Calculated properties

When a C atom (in a molecule with no bond to the surface; bonded to H, O and 2 C) of intact adsorbed iPrOH on α-cristobalite SiO<sub>2</sub>(101) surface with 2.4 OSi(CH3)3 and 2.4 OH groups per nm² (adsorption density 0.61 nm⁻²) is calculated with r2SCAN ΔSCF on r2SCAN+rVV10 geometries (remark: its lab check passed, but had no case like this; one of several forms of this termination), the C 1s BE (vs. E<sub>vac</sub> of the adsorbate-free surface, one-point calibration to experiment) is 291.34 eV. We ran r2SCAN ΔSCF on r2SCAN+rVV10 geometries on a C atom (in C6H18N3Si; bonded to 3 H and N; C-N 1.45 Å) of reacted SiH(NMe2)3 (split into C6H18N3Si (on Ir) and H (on Ir)) on clean Ir(111) surface (adsorption density 0.98 nm⁻²) (remark: its lab check passed, but had no case like this; other products may be lower; the hole is probably overscreened in this small cell) and found that its BE(C 1s) relative to the Fermi edge with single-line experimental calibration is 285.66 eV. When a C atom (bonded to 3 H and C; one of 2 alike) of intact adsorbed Hf(MeCp)2Me(OMe) on hydroxylated monoclinic HfO2(-111), with 2.3 terminal OH and 2.3 bridging OH per nm² (coverage 0.76 per nm²) is calculated with PBEsol ΔSCF on r2SCAN+rVV10 geometries (remark: its lab check passed, but had no case like this), the C 1s BE (vs. E<sub>vac</sub> of the adsorbate-free surface, one-point calibration to experiment) is 289.73 eV. We ran r2SCAN ΔSCF on r2SCAN+rVV10 geometries on a C atom (bonded to F, and to 3 Ru of the surface) of intact adsorbed CF on bare Ru(0001) (coverage 0.99 per nm²) (remark: its lab check passed, but had no case like this) and found that its BE(C 1s) relative to the Fermi edge with single-line experimental calibration is 284.84 eV.